DFT results

| compound | case | theory | remark | change from the bulk in the spacing between cation layers 1 and 2 (counted from the polarization's positive face) [%] | change from the bulk in the spacing between cation layers 2 and 3 (counted from the polarization's positive face) [%] | change from the bulk in the spacing between cation layers 3 and 4 (counted from the polarization's positive face) [%] |
|---|---|---|---|---|---|---|
| freestanding (001)-oriented ZrO2 thin film 4 cation layers thick, cut from the ferroelectric orthorhombic Pca2_1 phase | c as the polar axis, uptake of 2 H2O per surface plus transfer of 1 H⁺ from the positive to the negative surface, cell area 27 Å² | r²SCAN+rVV10 | not checked against measurements | -0.3 | -0.2 | -0.6 |